| Crystal | Case | Method | Remark | Result |
|---|---|---|---|---|
| undercoordinated Si atom with three Si neighbours near the interface of an Al2O3/SiO2 stack on Si(001) | 0.5 Å into the Si from interface 1, the upper (001) face of Si against SiO2, Fermi level at the VBM of Si, against H2 molecules | DFT-r2SCAN | one site in one model; not checked against measurements | formation energy of the defect in charge state 0 relative to the same site passivated by hydrogen 1.13 eV; formation energy of the defect in charge state -1 relative to the same site passivated by hydrogen 1.68 eV |
| N dangling bond (backed by three Ga) near the interface of SiO2 on GaN(1-100) | 0.9 Å into the GaN from interface 2, Fermi level at the VBM of GaN, against H2 molecules | HISS | one site in one model; not checked against measurements | formation energy of the defect in charge state 0 relative to the same site passivated by hydrogen 2.74 eV; formation energy of the defect in charge state -1 relative to the same site passivated by hydrogen 4.70 eV |
| dangling bond of O3≡Si• type near the SiO2/Si0.75Ge0.25(001) interface (Si0.75Ge0.25 strained to Si) | 3.6 Å into the amorphous SiO2 from interface 2, Fermi level at the VBM of Si0.75Ge0.25, against H2 molecules | DFT-r2SCAN | one site in one model; a lower electronic state wasn't relaxed; not checked against measurements | formation energy of the defect in charge state -1 relative to the same site passivated by hydrogen 3.11 eV |
| unsaturated bond on a Ge atom bonded to three other Ge atoms, close to the interface of Al2O3 on Ge(001) | 0.3 Å into the Ge from interface 1, the upper (001) face of Ge against Al2O3, Fermi level at the VBM of Ge, against H2 molecules | DFT-r2SCAN | one site in one model; not checked against measurements | formation energy of the defect in charge state -1 relative to the same site passivated by hydrogen 0.50 eV |
| N dangling bond (backed by two Si) near the interface of SiO2 on Si3N4 (model 2) | 5.1 Å into the amorphous Si3N4 from interface 1, Fermi level at the VBM of amorphous Si3N4, against H2 molecules | DFT-r2SCAN | one site in one model; not checked against measurements | formation energy of the defect in charge state 0 relative to the same site passivated by hydrogen 2.51 eV; formation energy of the defect in charge state -1 relative to the same site passivated by hydrogen 3.03 eV |
| Ga dangling bond with two As and one O back-bond near the Al2O3/cation-terminated In0.5Ga0.5As(001) interface | 0.3 Å into the In0.5Ga0.5As from interface 2, the lower cation-terminated (001) face of In0.5Ga0.5As against Al2O3, Fermi level at the VBM of In0.5Ga0.5As, against H2 molecules | DFT-HSE06 | one site in one model; not checked against measurements | formation energy of the defect in charge state +1 relative to the same site passivated by hydrogen -0.45 eV; formation energy of the defect in charge state 0 relative to the same site passivated by hydrogen 0.72 eV |
| two-Si-backed N dangling-bond trap near Si3N4 on polar-face Al0.25Ga0.75N | 3.3 Å into the amorphous Si3N4 from interface 1, the metal face, (0001), of Al0.25Ga0.75N against Si3N4, Fermi level at the VBM of Al0.25Ga0.75N, against H2 molecules | DFT-r2SCAN | one site in one model; the defect moves or rebonds away from this site; not checked against measurements | formation energy of the defect in charge state -1 relative to the same site passivated by hydrogen 2.82 eV |
| C dangling bond (three Si back-bonds) near the nitrided SiO2/4H-SiC(0001) and (000-1) interfaces | 1.0 Å into the 4H-SiC from interface 2, the C face, (000-1), of 4H-SiC against nitrided SiO2, Fermi level at the VBM of 4H-SiC, against H2 molecules | HISS | one site in one model; not checked against measurements | formation energy of the defect in charge state +1 relative to the same site passivated by hydrogen 2.25 eV; formation energy of the defect in charge state 0 relative to the same site passivated by hydrogen 2.07 eV; formation energy of the defect in charge state -1 relative to the same site passivated by hydrogen 4.21 eV |
| Si dangling bond with three Si back-bonds in the near-interface region of Si(001) covered by SiO2, model 3 | 0.9 Å into the Si from interface 2, Fermi level at the VBM of Si, against H2 molecules | DFT-r2SCAN | one site in one model; not checked against measurements | formation energy of the defect in charge state +1 relative to the same site passivated by hydrogen 1.35 eV; formation energy of the defect in charge state 0 relative to the same site passivated by hydrogen 1.05 eV; formation energy of the defect in charge state -1 relative to the same site passivated by hydrogen 1.73 eV |
| an N dangling bond (backed by three Si) near the interface of Si3N4 on Si(111) | 5.1 Å into the amorphous Si3N4 from interface 1, Fermi level at the VBM of Si, against H2 molecules | HISS | one site in one model; not checked against measurements | formation energy of the defect in charge state -1 relative to the same site passivated by hydrogen 1.41 eV |
| silicon dangling bond with three silicon back bonds near the interface of aluminum-doped HfO2 on SiO2/Si(001) | 0.7 Å into the Si from interface 1, the upper (001) face of Si against SiO2, Fermi level at the VBM of Si, against H2 molecules | HISS | one site in one model; not checked against measurements | formation energy of the defect in charge state +1 relative to the same site passivated by hydrogen 1.06 eV; formation energy of the defect in charge state 0 relative to the same site passivated by hydrogen 1.18 eV; formation energy of the defect in charge state -1 relative to the same site passivated by hydrogen 2.38 eV |
| As dangling bond (backed by three Ga) near the interface of HfO2 on GaAs(110) | 0.9 Å into the GaAs from interface 1, the upper (110) face of GaAs against HfO2, Fermi level at the VBM of GaAs, against H2 molecules | DFT-r2SCAN | one site in one model; not checked against measurements | formation energy of the defect in charge state -1 relative to the same site passivated by hydrogen -0.09 eV |
| N dangling bond (backed by three Ga) near the interface of Si3N4 on the polar faces of GaN | 1.0 Å into the GaN from interface 2, the N face, (000-1), of GaN against Si3N4, Fermi level at the VBM of GaN, against H2 molecules | DFT-HSE06 | one site in one model; the defect moves or rebonds away from this site; not checked against measurements | formation energy of the defect in charge state +1 relative to the same site passivated by hydrogen 0.11 eV; formation energy of the defect in charge state -1 relative to the same site passivated by hydrogen 2.85 eV |
| three-Hf-backed O dangling-bond trap near the amorphous HfO2/single-layer WS2 interface | 1.5 Å into the amorphous HfO2 from interface 2, Fermi level at the VBM of monolayer WS2, against H2 molecules | HSE06+D3(BJ) | one site in one model; not checked against measurements | formation energy of the defect in charge state 0 relative to the same site passivated by hydrogen 2.73 eV; formation energy of the defect in charge state -1 relative to the same site passivated by hydrogen 2.66 eV |
| Si dangling bond back-bonded to two Si and one O near the interface of the Hf0.5Zr0.5O2/SiO2/Si(001) stack | 0.6 Å into the Si from interface 1, the upper (001) face of Si against SiO2, Fermi level at the VBM of Si, against H2 molecules | HISS | one site in one model; not checked against measurements | formation energy of the defect in charge state +1 relative to the same site passivated by hydrogen 0.83 eV; formation energy of the defect in charge state 0 relative to the same site passivated by hydrogen 1.34 eV; formation energy of the defect in charge state -1 relative to the same site passivated by hydrogen 3.02 eV |
| a Si dangling bond (backed by two Si and one Ge) near the interface of SiO2 on Si0.5Ge0.5(001) strained to Si | 0.8 Å into the Si0.5Ge0.5 from interface 2, Fermi level at the VBM of Si0.5Ge0.5, against H2 molecules | DFT-HSE06 | one site in one model; not checked against measurements | formation energy of the defect in charge state +1 relative to the same site passivated by hydrogen 1.54 eV; formation energy of the defect in charge state 0 relative to the same site passivated by hydrogen 1.11 eV; formation energy of the defect in charge state -1 relative to the same site passivated by hydrogen 1.52 eV |